Computed values

| Crystal | Case | Method | Remark | Result |
|---|---|---|---|---|
| amorphous-phase Y2O3 | reaction Y-O + HF → Y-F + H-O of one molecule with one Y-O bond, at one 2.25 Å bond picked as typical, with the attacked Y bonded to 6 O, and the leaving O to 4 Y at angles of 97°, 100° and 149° to the bond, in the product | r2SCAN+rVV10 | a learned potential made the glass; other bonds change too; the molecule falls apart with no barrier; the attacked bond doesn't fully break | attacked-Y Bader charge 2.22 e; partial charge (Bader) on the leaving O -1.42 e; AIM charge on the fluorine atom from the reactant molecule -0.84 e; Bader charge on the transferred H atom 0.60 e |
| amorphous-phase Y2Si2O7 | reaction Y-O + H2O → Y-OH + H-O of one molecule with one Y-O bond, at one 2.37 Å bond picked as typical, with the attacked Y bonded to 7 O, and the leaving O to 1 Si and 2 Y at angles of 87° and 129° to the bond, before the molecule comes | r2SCAN+rVV10 | a learned potential made the glass | attacked-Y Bader charge 2.28 e; partial charge (Bader) on the leaving O -1.56 e |